Calculated properties

Q: What does r2SCAN+rVV10 give for amorphous Sb20Se80?
A: The ⟨CN⟩ is 2.260 and the formation energy E_f is -0.040 eV per atom.

Q: What does r2SCAN give for a-Ni₈₅N₁₅ (remark: a learned potential made the glass)?
A: The ⟨CN⟩ is 11.096 and the mean bond length ⟨d⟩ is 2.429 Å.

Q: What does a learned potential give for a-Sb₁₅Ge₉Se₇₆?
A: The ⟨r⟩ is 2.353.

Q: What does r2SCAN+rVV10 give for a-Sb₂₇In₇Se₆₆?
A: The ⟨CN⟩ is 2.625.